ZnCdSeTe (space group Pmm2), +1% uniaxial strain along [010] | Stillinger-Weber (force field) | volume: 28 Å³ per atom
TaGe (space group F4̄3m) | GGA-PBE (remark: without LO-TO splitting) | highest zone-center phonon: 233 cm⁻¹
Bi₂CoAlO₆ (space group P4/mmm) | LAK | largest spin moment on one atom: 0.000 μB
MgFeO3 (space group R-3), -1% uniaxial strain along [0001] | GGA-PBEsol | magnetic moment: 0.4 μB per atom
W₄S₃Se₅ (space group P3m1), biaxially strained by -3% in the (0001) plane | GGA-PBE | calculated band gap: 0.8 eV
HfTi₃Si₄ (space group Pm), biaxially strained by -2% in the (001) plane | GGA-PBEsol | lattice constant a: 4.934 Å | lattice constant b: 3.581 Å | lattice constant c: 6.685 Å | density: 6.109 g/cm³ | mean distance to the nearest neighbour: 2.461 Å | shortest distance from Ti to its first shell of neighbours: 2.518 Å
MoC (space group P6₃/mmc) | LDA | density: 8.831 g/cm³ | mean distance to the nearest neighbour: 2.183 Å | lattice constant a: 2.877 Å | lattice constant c: 5.662 Å | mean distance from the C site to its 6 nearest neighbours: 2.183 Å; vs experiment: MoC (phase not stated): density = 8.78 g/cm³ (293 K, theoretical, from lattice parameters)
Li₂AuSn (space group F4̄3m) | rev-vdW-DF2 | density of states within about 0.2 eV of the Fermi level: 0.256 states/eV per atom | mean Fermi velocity: 10.54 10⁵ m/s
Al₂Cu (space group C2/m) | GGA-PBEsol | shortest distance from Cu to another atom: 2.615 Å
In4BSc3N8 (space group P3m1) | GGA-PBEsol | hole mass (harmonic mean over directions): 0.490 m_e
K₂PdC₂ (space group P3̄m1) | GGA-PBEsol (remark: doubtful) | hole mass (harmonic mean over directions): 0.739 m_e
W₄S₅Se₃ (space group P3m1) | LDA | hole mass (harmonic mean over directions): 0.799 m_e
GeScSbTe₄, free-standing 2D crystal | GGA-PBE | calculated smallest direct gap: 0.743 eV
AgCdVO₄ (space group Pnma), uniaxial strain ∥ [001]: -2.4% | SevenNet-0 (machine-learned potential) | energy relative to the unstrained cell: 1.659 meV/atom | uniaxial stress, positive in tension: -1.548 GPa
CdIn₄As₄S (space group R3m), at the lattice parameters of CdGa₄As₄S | r²SCAN | calculated smallest direct gap: 0.794 eV
CuZnSn₂O₆ (space group R3) | r²SCAN (remark: doubtful: it includes the strain energy of another functional's geometry) | formation energy: -1.6 eV per atom